{"formula": "GaHf6Sn", "sg": "Pm-3", "xc": "r²SCAN", "local magnetic moment on Hf [μ_B]": 0.05}
{"formula": "Am2Bi", "sg": "I4/mmm", "xc": "r²SCAN+rVV10", "local magnetic moment on Bi [μ_B]": -0.15}
{"formula": "Fe4VZr3", "sg": "P4/mmm", "xc": "r²SCAN", "local magnetic moment on V [μ_B]": -1.81}
{"formula": "MnN3Np2", "sg": "Immm", "xc": "r²SCAN", "local magnetic moment on Mn [μ_B]": -2.49, "local magnetic moment on Np [μ_B]": 2.86}
{"formula": "AmF6Fr2Na", "sg": "Fm-3m", "xc": "r²SCAN", "local magnetic moment on Am [μ_B]": 5.38}
{"formula": "As2K4PdPt", "sg": "C2/m", "xc": "r²SCAN+rVV10", "local magnetic moment on Pd [μ_B]": 0.10, "local magnetic moment on Pt [μ_B]": 0.22, "local magnetic moment on As [μ_B]": 0.11}
{"formula": "Na3Pu3S8Sn", "sg": "R-3m", "xc": "r²SCAN", "local magnetic moment on Pu [μ_B]": 4.70, "local magnetic moment on Sn [μ_B]": 0.04}
{"formula": "Cl5Cs2FU", "sg": "Cm", "xc": "r²SCAN+U", "local magnetic moment on U [μ_B]": 1.60}